{"compound": "HfZrNb2Si2(100) slab", "space_group": "I4mm, no. 107", "system": "d_slab = 3.8 Å", "method": "r2SCAN", "surface energy [J/m^2]": 2.44}